Computed values

Q: What does scalar-relativistic r2SCAN give for a free pair of neutral magnesium and niobium atoms (lowest-energy electronic solution found, classical scattering integral over the repulsive part of the pair potential, Mg impact on Nb at rest, energy as E<sub>lab</sub>) (remark: not checked against measurements)?
A: The nuclear stopping cross section per target atom at a projectile energy of 126 eV is 154 eV Å², the nuclear stopping cross section per target atom at a projectile energy of 378 eV is 256 eV Å², the nuclear stopping cross section per target atom at a projectile energy of 1262 eV is 414 eV Å² and the nuclear stopping cross section per target atom at a projectile energy of 3785 eV is 582 eV Å².

Q: What does scalar-relativistic r2SCAN give for a free pair of neutral carbon and technetium atoms (lowest-energy electronic solution found, classical scattering integral over the repulsive part of the pair potential, Tc impact on C at rest, energy as E<sub>lab</sub>) (remark: not checked against measurements)?
A: The nuclear stopping cross section per target atom at a projectile energy of 915 eV is 418 eV Å², the nuclear stopping cross section per target atom at a projectile energy of 2745 eV is 766 eV Å², the nuclear stopping cross section per target atom at a projectile energy of 9151 eV is 1210 eV Å² and the nuclear stopping cross section per target atom at a projectile energy of 27454 eV is 1600 eV Å².

Task: estimate the scalar-relativistic r2SCAN result for an isolated pair of neutral Si and Bi atoms (lowest electronic state found, classical scattering by the repulsive part of the potential, Bi striking Si at rest, by laboratory energy) (remark: not checked against measurements).
Answer: nuclear stopping cross section per target atom at a projectile energy of 844 eV 770 eV Å², nuclear stopping cross section per target atom at a projectile energy of 2532 eV 1410 eV Å², nuclear stopping cross section per target atom at a projectile energy of 8441 eV 2500 eV Å² and nuclear stopping cross section per target atom at a projectile energy of 25323 eV 3740 eV Å²

Task: estimate the scalar-relativistic r2SCAN result for a free pair of neutral aluminum and molybdenum atoms (lowest-energy electronic solution found, classical scattering integral over the repulsive part of the pair potential, Al impact on Mo at rest, energy as E<sub>lab</sub>) (remark: not checked against measurements).
Answer: nuclear stopping cross section per target atom at a projectile energy of 128 eV 164 eV Å², nuclear stopping cross section per target atom at a projectile energy of 384 eV 288 eV Å², nuclear stopping cross section per target atom at a projectile energy of 1281 eV 463 eV Å² and nuclear stopping cross section per target atom at a projectile energy of 3844 eV 659 eV Å²

Q: What does scalar-relativistic r2SCAN give for a free pair of neutral silver and lanthanum atoms (lowest-energy electronic solution found, classical scattering integral over the repulsive part of the pair potential, La impact on Ag at rest, energy as E<sub>lab</sub>) (remark: not checked against measurements)?
A: The nuclear stopping cross section per target atom at a projectile energy of 229 eV is 593 eV Å², the nuclear stopping cross section per target atom at a projectile energy of 686 eV is 1180 eV Å², the nuclear stopping cross section per target atom at a projectile energy of 2288 eV is 2290 eV Å² and the nuclear stopping cross section per target atom at a projectile energy of 6863 eV is 3720 eV Å².

Task: estimate the scalar-relativistic r2SCAN result for a free pair of neutral technetium and lead atoms (lowest-energy electronic solution found, classical scattering integral over the repulsive part of the pair potential, Tc impact on Pb at rest, energy as E<sub>lab</sub>) (remark: not checked against measurements).
Answer: nuclear stopping cross section per target atom at a projectile energy of 147 eV 368 eV Å², nuclear stopping cross section per target atom at a projectile energy of 442 eV 708 eV Å², nuclear stopping cross section per target atom at a projectile energy of 1473 eV 1350 eV Å² and nuclear stopping cross section per target atom at a projectile energy of 4418 eV 2270 eV Å²

Q: What does scalar-relativistic r2SCAN give for a free pair of neutral helium and lutetium atoms (lowest-energy electronic solution found, classical scattering integral over the repulsive part of the pair potential, He impact on Lu at rest, energy as E<sub>lab</sub>) (remark: not checked against measurements)?
A: The nuclear stopping cross section per target atom at a projectile energy of 102 eV is 7.68 eV Å², the nuclear stopping cross section per target atom at a projectile energy of 307 eV is 11.8 eV Å², the nuclear stopping cross section per target atom at a projectile energy of 1023 eV is 16.9 eV Å² and the nuclear stopping cross section per target atom at a projectile energy of 3069 eV is 20.5 eV Å².

Q: What does scalar-relativistic r2SCAN give for an isolated pair of neutral Be and Ru atoms (lowest electronic state found, classical scattering by the repulsive part of the potential, Ru striking Be at rest, by laboratory energy) (remark: not checked against measurements)?
A: The nuclear stopping cross section per target atom at a projectile energy of 1221 eV is 392 eV Å², the nuclear stopping cross section per target atom at a projectile energy of 3664 eV is 653 eV Å², the nuclear stopping cross section per target atom at a projectile energy of 12215 eV is 980 eV Å² and the nuclear stopping cross section per target atom at a projectile energy of 36644 eV is 1230 eV Å².